compound  space group  method  result
tetragonal La2MgPt4Sb3  P-4m2  r²SCAN  reflectance at a wavelength of 450 nm 45 %; reflectance at a wavelength of 550 nm 42 %; reflectance at a wavelength of 633 nm 47 %; reflectance at a wavelength of 650 nm 47 %
orthorhombic La2PtCu  Pmc2_1  r²SCAN  unscreened intraband plasma energy 3.12 eV; lowest principal unscreened plasma frequency 3.02 eV; lowest bulk plasmon energy 11.23 eV; plasmonic FOM (−Re ε/Im ε) at 633 nm 0.20; opaque-surface solar absorptance α_sol 42 %; visible light transmission (VLT) through a 10 nm film 33 %